First-principles data

| Compound | Space group | System | experiment | Theory | Remark | Result |
|---|---|---|---|---|---|---|
| AsIn4N2P | P-42m, tetragonal | - | - | PET-OMAD-S (machine-learned potential) | - | shear modulus (Hill average) 36.94 GPa; Young's modulus (Hill average) 96.63 GPa; elastic constant C11 121.7 GPa; elastic constant C12 70.42 GPa; elastic constant C13 63.07 GPa; elastic constant C33 118.5 GPa |
| AsGaInN | R3m, rhombohedral | - | - | PET-MAD-S 1.6 (machine-learned potential) | - | shear modulus (Hill average) 44.41 GPa; Young's modulus (Hill average) 114.3 GPa; elastic constant C11 160.0 GPa; elastic constant C12 53.69 GPa; elastic constant C13 48.19 GPa; elastic constant C33 186.0 GPa |
| LiInTaP3 | Ama2 | - | - | PET-MAD-S 1.6 (machine-learned potential) | doubtful: it relaxed to a cell whose proportions differ from the given one's by over 8% | shear modulus (Hill average) 14.88 GPa; Young's modulus (Hill average) 40.27 GPa |
| SnGe | F-43m | - | - | PBEsol | - | shear modulus (Hill average) 30.85 GPa; Young's modulus (Hill average) 77.40 GPa; elastic constant C11 82.01 GPa; elastic constant C12 37.79 GPa; elastic constant C44 38.56 GPa |
| ordered Mg0.25Cd0.5Hg0.25Te | Pm, monoclinic | - | - | SevenNet-0+D3(BJ) (machine-learned potential) | - | shear modulus (Hill average) 8.28 GPa; Young's modulus (Hill average) 23.16 GPa; Poisson's ratio (Hill average) 0.400; longitudinal speed of sound in a polycrystal 2.924 km/s; transverse speed of sound in a polycrystal 1.196 km/s; elastic Debye temperature 123.9 K |
| GeMgN2 | P3m1, trigonal | - | - | PET-OMat-S (machine-learned potential) | - | shear modulus (Hill average) 71.12 GPa; Young's modulus (Hill average) 179.5 GPa; elastic constant C11 229.1 GPa; elastic constant C12 91.25 GPa; elastic constant C13 51.41 GPa; elastic constant C33 286.8 GPa |
| MoPt4Si6Ta | Pm, monoclinic | - | - | MACE-MPA-0 (machine-learned potential) | - | shear modulus (Hill average) 88.09 GPa; Young's modulus (Hill average) 229.3 GPa |
| Al4TeSe2S | P3m1 | on the lattice of Ga4TeSe2S | - | PBE+D3(BJ) | - | shear modulus (Hill average) 20.70 GPa; Young's modulus (Hill average) 51.62 GPa; elastic constant C11 86.38 GPa; elastic constant C12 23.79 GPa; elastic constant C13 14.51 GPa |
| Cs2HgS | Fm-3m, cubic | - | - | PET-OMAD-S+D3(BJ) (machine-learned potential) | - | shear modulus (Hill average) 10.52 GPa; Young's modulus (Hill average) 27.36 GPa; elastic constant C11 29.52 GPa; elastic constant C12 19.56 GPa; elastic constant C44 17.26 GPa; Poisson's ratio (Hill average) 0.301 |
| Br7FTaY | P1, triclinic | - | - | SevenNet-l3i5+D3(BJ) (machine-learned potential) | - | shear modulus (Hill average) 4.42 GPa; Young's modulus (Hill average) 11.83 GPa; Poisson's ratio (Hill average) 0.339 |
| N2RuW | P6_3/mmc, hexagonal | - | - | PET-MAD-S 1.6 (machine-learned potential) | - | shear modulus (Hill average) 85.17 GPa; Young's modulus (Hill average) 233.9 GPa; elastic constant C11 406.8 GPa; elastic constant C12 252.1 GPa; elastic constant C13 254.1 GPa; elastic constant C33 435.7 GPa |
| chalcopyrite AgGaTe2 | - | - | - | r2SCAN | - | shear modulus (Hill average) 18.12 GPa; Young's modulus (Hill average) 48.11 GPa; elastic constant C11 63.19 GPa; elastic constant C12 38.02 GPa; elastic constant C13 39.39 GPa |
| cubic SrTiO3 | Pm-3m | - | shear modulus = 117 GPa (perovskite, isotropic aggregate), Young's modulus = 267 GPa, C11 = 315.6 GPa (cubic, single crystal, 298 K), C12 = 102 GPa (cubic, single crystal, 298 K), C44 = 124 GPa (single crystal) | r2SCAN | - | shear modulus (Hill average) 122.3 GPa; Young's modulus (Hill average) 301.8 GPa; elastic constant C11 352.2 GPa; elastic constant C12 107.9 GPa; elastic constant C44 122.3 GPa |
| MgZnO2 | P3m1 | - | - | rigid-ion Morse (force field) | - | shear modulus (Hill average) 34.33 GPa; Young's modulus (Hill average) 94.85 GPa; energy relative to the P-4m2 structure -21.08 meV/atom; Poisson's ratio (Hill average) 0.382; longitudinal speed of sound in a polycrystal 6.483 km/s; transverse speed of sound in a polycrystal 2.837 km/s |
| Cd3Pt3Zn2 | Pmm2, orthorhombic | - | - | PET-OMAD-S (machine-learned potential) | - | shear modulus (Hill average) 40.40 GPa; Young's modulus (Hill average) 111.2 GPa |
| Pb3SeTe2 | P-6m2 | - | - | PBEsol | - | shear modulus (Hill average) 20.66 GPa; Young's modulus (Hill average) 53.93 GPa; elastic constant C11 61.81 GPa; elastic constant C12 34.05 GPa; elastic constant C13 36.25 GPa |
| ordered AlSe0.5S0.5 | Pmn2_1, orthorhombic | - | - | MACE-MPA-0 (machine-learned potential) | doubtful: it relaxed to a cell whose proportions differ from the given one's by over 8% | shear modulus (Hill average) 16.37 GPa; Young's modulus (Hill average) 43.39 GPa; Poisson's ratio (Hill average) 0.325; longitudinal speed of sound in a polycrystal 4.819 km/s; transverse speed of sound in a polycrystal 2.452 km/s; elastic Debye temperature 279.2 K |
| CSi | I2_12_12_1, orthorhombic | - | CSi (alpha, P63mc): shear modulus = 180 GPa (ceramic, 298 K, sintered, nearly fully dense, B and C sintering aids); CSi (phase not stated): Young's modulus = 440 GPa (ceramic, fully dense), Knoop hardness = 2500 kgf/mm² (CVD), longitudinal speed of sound = 12.2 km/s (ceramic, average over several tests, plate impact tests), transverse speed of sound = 7700 m/s (ceramic, hot-pressed); CSi (α, P63mc): Poisson's ratio = 0.16 (ceramic, sintered) | r2SCAN | - | shear modulus (Hill average) 139.0 GPa; Young's modulus (Hill average) 335.2 GPa; Poisson's ratio (Hill average) 0.206; Vickers hardness (empirical estimate) 20.99 GPa; longitudinal speed of sound in a polycrystal 11.12 km/s; transverse speed of sound in a polycrystal 6.772 km/s |
| hexagonal diamond Si | - | - | Si (Fd-3m): shear modulus = 68.1 GPa (isotropic-solid value), Young's modulus = 169 GPa (along cantilever length), Poisson's ratio = 0.28 (298 K), microindentation hardness = 1150 kgf/mm², longitudinal speed of sound = 8.97 km/s, transverse speed of sound = 5.35 km/s (298 K, isotropic average from elastic moduli) | r²SCAN+rVV10 | doubtful | shear modulus (Hill average) 67.26 GPa; Young's modulus (Hill average) 164.4 GPa; Poisson's ratio (Hill average) 0.222; Vickers hardness (empirical estimate) 10.16 GPa; longitudinal speed of sound in a polycrystal 8.997 km/s; transverse speed of sound in a polycrystal 5.380 km/s |
| K6MnO4 | P6_3mc, hexagonal | - | - | PET-OMat-S (machine-learned potential) | - | shear modulus (Hill average) 15.94 GPa; Young's modulus (Hill average) 40.70 GPa; elastic constant C11 50.79 GPa; elastic constant C12 20.65 GPa; elastic constant C13 16.84 GPa; elastic constant C33 64.14 GPa |
| Li2MoO6Ti | R3, rhombohedral | - | - | PET-OMAD-S+D3(BJ) (machine-learned potential) | - | shear modulus (Hill average) 64.83 GPa; Young's modulus (Hill average) 165.3 GPa; elastic constant C11 225.4 GPa; elastic constant C12 60.15 GPa; elastic constant C13 75.79 GPa; elastic constant C33 230.7 GPa |
| cubic K3Sb | - | - | - | PET-OMAD-S (machine-learned potential) | - | shear modulus (Hill average) 6.77 GPa; Young's modulus (Hill average) 17.39 GPa; elastic constant C11 15.91 GPa; elastic constant C12 12.13 GPa; elastic constant C44 14.71 GPa |
| Al2GaSb2As | P3m1 | - | - | PBE+D3(BJ) | - | shear modulus (Hill average) 30.10 GPa; Young's modulus (Hill average) 76.65 GPa; elastic constant C11 98.67 GPa; elastic constant C12 38.68 GPa; elastic constant C13 28.92 GPa; elastic constant C33 116.5 GPa |
| CaMgSi | P4/nmm, tetragonal | - | - | PET-OMAD-S (machine-learned potential) | - | shear modulus (Hill average) 37.75 GPa; Young's modulus (Hill average) 89.97 GPa; elastic constant C11 106.3 GPa; elastic constant C12 9.70 GPa; elastic constant C13 28.45 GPa; elastic constant C33 91.95 GPa |
| BiK2NbO6 | Fm-3m, cubic | - | - | SevenNet-l3i5 (machine-learned potential) | - | shear modulus (Hill average) 82.39 GPa; Young's modulus (Hill average) 202.9 GPa; elastic constant C11 283.4 GPa; elastic constant C12 47.00 GPa; elastic constant C44 64.48 GPa; Poisson's ratio (Hill average) 0.231 |
| InGa2Al3Sb6 | Cm | - | - | PET-MAD-S 1.6 (machine-learned potential) | - | shear modulus (Hill average) 25.56 GPa; Young's modulus (Hill average) 65.19 GPa |
| ordered In0.5Ga0.5As0.5P0.5 | Pmm2, orthorhombic | - | - | PET-OMAD-S (machine-learned potential) | - | shear modulus (Hill average) 32.10 GPa; Young's modulus (Hill average) 82.54 GPa; Poisson's ratio (Hill average) 0.285; Vickers hardness (empirical estimate) 4.848 GPa; longitudinal speed of sound in a polycrystal 4.613 km/s; transverse speed of sound in a polycrystal 2.528 km/s |
| InAlAsSb | Pmm2 | - | - | PBEsol | - | shear modulus (Hill average) 27.17 GPa; Young's modulus (Hill average) 69.88 GPa |
| Co3Pd2Pt2 | I4/mmm, tetragonal | - | - | EAM (force field) | doubtful: it relaxed to a cell whose proportions differ from the given one's by over 8% | shear modulus (Hill average) 57.65 GPa; Young's modulus (Hill average) 159.7 GPa; elastic constant C11 306.4 GPa; elastic constant C12 191.5 GPa; elastic constant C13 217.6 GPa; elastic constant C33 238.4 GPa |
| In2PAs | P-4m2 | - | - | r2SCAN | - | shear modulus (Hill average) 32.13 GPa; Young's modulus (Hill average) 82.45 GPa; elastic constant C11 113.7 GPa; elastic constant C12 27.07 GPa; elastic constant C13 49.41 GPa |
| ordered InP0.5Sb0.5 | R3m, rhombohedral | - | - | PET-MAD-S 1.6 (machine-learned potential) | - | shear modulus (Hill average) 23.30 GPa; Young's modulus (Hill average) 60.74 GPa; elastic constant C11 84.84 GPa; elastic constant C12 34.40 GPa; elastic constant C13 31.96 GPa; elastic constant C33 98.51 GPa |
| Cr4MoN5 | P-6m2, hexagonal | - | - | PET-OMat-S (machine-learned potential) | - | shear modulus (Hill average) 170.7 GPa; Young's modulus (Hill average) 441.1 GPa; elastic constant C11 587.1 GPa; elastic constant C12 217.8 GPa; elastic constant C13 186.4 GPa; elastic constant C33 856.8 GPa |